DFT results

amorphous InGaZnO<sub>4</sub> capped with amorphous SiO<sub>2</sub> (model no. 2), In atom (bonded to 4 O at 2.05 to 2.14 Å and 1 Cl at 2.55 Å; bonded to the added Cl; 1.4 Å into the amorphous InGaZnO4 from the interface) at an O vacancy with added Cl (charge +1; 0.4 Å into the amorphous SiO2 from the interface) in a stack / HSE06 (remark: one small model of the interface; includes a wider rearrangement of the stack) / IAO partial charge on In in the ground state: 1.20 e
amorphous Al<sub>2</sub>O<sub>3</sub> film on bixbyite-phase In<sub>2</sub>O<sub>3</sub>(001), In atom (bonded to 5 O at 2.08 to 2.26 Å; 2.7 Å from the defect's centre; 0.8 Å into the bixbyite In2O3 from the interface) at an O vacancy with added F (charge +1; 1.4 Å into the amorphous Al2O3 from the interface) in a stack / HSE06 (remark: one small model of the interface) / IAO partial charge on In in the ground state: 1.28 e